First-principles data

At the r2SCAN level, trigonal Cd₇HgSe₈ (P3m1) shows a D_calc of 5.804 g/cm3, an average distance from each atom to its closest neighbor of 2.657 Å, a lattice parameter a of 4.345 Å, a c of 28.34 Å and a mean distance d_avg of the 4 nearest atoms from the Se site of 2.659 Å. At the AM05 level, orthorhombic Zr₂TaRu₆In₃ (Cmmm) (remark: doubtful: it includes the strain energy of another functional's geometry) shows an enthalpy of mixing ΔH_mix from the P4/mmm end members TaRu₂In and ZrRu₂In of -13.80 meV atom⁻¹. At the HISS level, rhombohedral YTlSe₂ (R-3m) shows a calculated band gap of 1.93 eV. At the r2SCAN+D3(BJ)-ATM level, AgGaSe2O8 (C2/m) (-3% biaxial strain in the (001) plane, other dimensions held) shows a calculated band gap of 1.97 eV.